Crystal  Symmetry  Functional  Result
CuLa4Ni3  Pmm2  DFT-r2SCAN  unscreened Drude plasma energy 3.93 eV; smallest eigenvalue of the unscreened plasma frequency tensor 3.10 eV; lowest plasmon frequency 11.51 eV; −Re(ε)/Im(ε) at a wavelength of 633 nm 0.16; solar absorptance of an opaque sample 40 %; visible light transmittance of a 10 nm film 24 %
RhIr  R-3m  DFT-r2SCAN  unscreened Drude plasma energy 9.90 eV; smallest eigenvalue of the unscreened plasma frequency tensor 9.72 eV; −Re(ε)/Im(ε) at a wavelength of 633 nm 0.76; solar absorptance of an opaque sample 18 %; visible light transmittance of a 10 nm film 9 %; energy width ΔE of the hyperbolic window 0.00 eV
Ga3Ge2PdSr3  P-62m  DFT-r2SCAN  unscreened Drude plasma energy 3.40 eV; smallest eigenvalue of the unscreened plasma frequency tensor 3.06 eV; lowest plasmon frequency 12.78 eV; −Re(ε)/Im(ε) at a wavelength of 633 nm 0.05; solar absorptance of an opaque sample 45 %; visible light transmittance of a 10 nm film 22 %
AuFePd  Cmcm  DFT-r2SCAN  unscreened Drude plasma energy 6.19 eV; smallest eigenvalue of the unscreened plasma frequency tensor 5.76 eV; −Re(ε)/Im(ε) at a wavelength of 633 nm 0.25; solar absorptance of an opaque sample 34 %; visible light transmittance of a 10 nm film 24 %; energy width ΔE of the hyperbolic window 0.00 eV
AuGaY  Imm2  DFT-r2SCAN  unscreened Drude plasma energy 3.94 eV; smallest eigenvalue of the unscreened plasma frequency tensor 3.71 eV; lowest plasmon frequency 13.05 eV; −Re(ε)/Im(ε) at a wavelength of 633 nm 0.07; solar absorptance of an opaque sample 46 %; visible light transmittance of a 10 nm film 31 %
P2Pd8Zn3  Cmmm  DFT-r2SCAN  unscreened Drude plasma energy 4.12 eV; smallest eigenvalue of the unscreened plasma frequency tensor 3.78 eV; lowest plasmon frequency 15.38 eV; −Re(ε)/Im(ε) at a wavelength of 633 nm 0.37; solar absorptance of an opaque sample 39 %; visible light transmittance of a 10 nm film 30 %
ordered SrIn1.5Ga2Al0.5  P-4m2  DFT-r2SCAN  unscreened Drude plasma energy 4.21 eV; smallest eigenvalue of the unscreened plasma frequency tensor 2.07 eV; lowest plasmon frequency 12.02 eV; solar absorptance of an opaque sample 38 %; visible light transmittance of a 10 nm film 16 %; energy width ΔE of the hyperbolic window 0.22 eV
NiAs-type cobalt monoantimonide  -  DFT-r2SCAN  unscreened Drude plasma energy 3.97 eV; lowest plasmon frequency 18.40 eV; −Re(ε)/Im(ε) at a wavelength of 633 nm 0.20; solar absorptance of an opaque sample 45 %; visible light transmittance of a 10 nm film 35 %; absorptive part ε2 of the interband dielectric function averaged from 800 to 2500 nm 41
GePdSr  P213  DFT-r2SCAN  unscreened Drude plasma energy 2.47 eV; lowest plasmon frequency 11.96 eV; solar absorptance of an opaque sample 47 %; visible light transmittance of a 10 nm film 27 %; absorptive part ε2 of the interband dielectric function averaged from 800 to 2500 nm 30
AgInY2  P4/mmm  DFT-r2SCAN  unscreened Drude plasma energy 3.77 eV; smallest eigenvalue of the unscreened plasma frequency tensor 3.66 eV; lowest plasmon frequency 11.86 eV; −Re(ε)/Im(ε) at a wavelength of 633 nm 0.13; solar absorptance of an opaque sample 46 %; visible light transmittance of a 10 nm film 29 %
CaNi2P2Sc  P-3m1  DFT-r2SCAN  unscreened Drude plasma energy 3.79 eV; smallest eigenvalue of the unscreened plasma frequency tensor 0.60 eV; lowest plasmon frequency 16.64 eV; solar absorptance of an opaque sample 49 %; visible light transmittance of a 10 nm film 38 %; energy width ΔE of the hyperbolic window 0.15 eV
BFe4Zr  P6/mmm  DFT-r2SCAN  unscreened Drude plasma energy 3.76 eV; smallest eigenvalue of the unscreened plasma frequency tensor 3.46 eV; lowest plasmon frequency 9.53 eV; −Re(ε)/Im(ε) at a wavelength of 633 nm 0.04; solar absorptance of an opaque sample 39 %; visible light transmittance of a 10 nm film 20 %
Ga6Pd4Y  P-6m2  DFT-r2SCAN  unscreened Drude plasma energy 5.22 eV; smallest eigenvalue of the unscreened plasma frequency tensor 4.54 eV; lowest plasmon frequency 13.56 eV; −Re(ε)/Im(ε) at a wavelength of 633 nm 0.73; solar absorptance of an opaque sample 30 %; visible light transmittance of a 10 nm film 27 %
AgMgSr  Pnma  DFT-r2SCAN  unscreened Drude plasma energy 3.96 eV; smallest eigenvalue of the unscreened plasma frequency tensor 3.38 eV; lowest plasmon frequency 8.88 eV; −Re(ε)/Im(ε) at a wavelength of 633 nm 1.3; solar absorptance of an opaque sample 26 %; visible light transmittance of a 10 nm film 39 %
Y2NiAu3Al4  P-4m2  DFT-r2SCAN  unscreened Drude plasma energy 5.08 eV; smallest eigenvalue of the unscreened plasma frequency tensor 4.15 eV; lowest plasmon frequency 14.31 eV; −Re(ε)/Im(ε) at a wavelength of 633 nm 0.51; solar absorptance of an opaque sample 38 %; visible light transmittance of a 10 nm film 38 %
C4PtSc3  Immm  DFT-r2SCAN  unscreened Drude plasma energy 2.83 eV; smallest eigenvalue of the unscreened plasma frequency tensor 1.53 eV; lowest plasmon frequency 12.62 eV; solar absorptance of an opaque sample 55 %; visible light transmittance of a 10 nm film 29 %; energy width ΔE of the hyperbolic window 0.16 eV